First-principles data

DFT-LDA run on trigonal ordered Si0.5Ge0.375Sn0.125 (P3m1), neutral Si vacancy defect (next to 4 Si), vs. pure elements, 32 atoms/cell finished: formation energy = 2.57 eV